Computed values

When Hf3Fe2In3 in P-62m is calculated with r²SCAN, the average partial charge on hafnium by Bader partitioning is 1.27 e, the average partial charge on iron by Bader partitioning is -1.09 e and the average partial charge on indium by Bader partitioning is -0.55 e. We ran r²SCAN on Sc3ZrC2Te2 in P3m1 and found that its average partial charge on scandium by Bader partitioning is 1.67 e, its average partial charge on zirconium by Bader partitioning is 1.78 e, its average partial charge on carbon by Bader partitioning is -2.22 e and its average partial charge on tellurium by Bader partitioning is -1.18 e. When CsKZrSe3 in C2/c is calculated with r2SCAN+rVV10, the average partial charge on cesium by Bader partitioning is 0.80 e, the average partial charge on potassium by Bader partitioning is 0.80 e, the average partial charge on zirconium by Bader partitioning is 2.00 e and the average partial charge on selenium by Bader partitioning is -1.20 e. We ran r²SCAN on Hf3B3C in Cmcm and found that its average partial charge on hafnium by Bader partitioning is 1.75 e, its average partial charge on boron by Bader partitioning is -1.02 e and its average partial charge on carbon by Bader partitioning is -2.20 e. When SrY2Si3O10 in P2_1/m is calculated with r²SCAN, the average partial charge on strontium by Bader partitioning is 1.69 e, the average partial charge on yttrium by Bader partitioning is 2.30 e, the average partial charge on silicon by Bader partitioning is 3.32 e and the average partial charge on oxygen by Bader partitioning is -1.63 e. When TaV2Mo6 in P-1 is calculated with r²SCAN, the average partial charge on tantalum by Bader partitioning is 0.25 e, the average partial charge on vanadium by Bader partitioning is 0.56 e and the average partial charge on molybdenum by Bader partitioning is -0.23 e. We ran r²SCAN on TaSi2 in I4/mmm and found that its average partial charge on tantalum by Bader partitioning is 0.95 e and its average partial charge on silicon by Bader partitioning is -0.47 e. We ran r²SCAN on CoIrP in F-43m and found that its average partial charge on cobalt by Bader partitioning is 0.33 e, its average partial charge on iridium by Bader partitioning is -0.39 e and its average partial charge on phosphorus by Bader partitioning is 0.06 e. When Ag3OsBr2F6 in C2/m is calculated with r²SCAN, the average partial charge on silver by Bader partitioning is 0.62 e, the average partial charge on osmium by Bader partitioning is 2.72 e, the average partial charge on bromine by Bader partitioning is -0.42 e and the average partial charge on fluorine by Bader partitioning is -0.62 e. When KSb2O4H2Te2 in R-3 is calculated with r²SCAN, the average partial charge on potassium by Bader partitioning is 0.88 e, the average partial charge on antimony by Bader partitioning is 1.82 e, the average partial charge on oxygen by Bader partitioning is -1.30 e, the average partial charge on hydrogen by Bader partitioning is 0.62 e and the average partial charge on tellurium by Bader partitioning is -0.28 e. We ran r²SCAN on Ta2NbGa in P4/mmm and found that its average partial charge on tantalum by Bader partitioning is 0.31 e, its average partial charge on niobium by Bader partitioning is 0.17 e and its average partial charge on gallium by Bader partitioning is -0.78 e. We ran r2SCAN+rVV10 on Rb2Te3 in Pnma and found that its average partial charge on rubidium by Bader partitioning is 0.78 e and its average partial charge on tellurium by Bader partitioning is -0.52 e.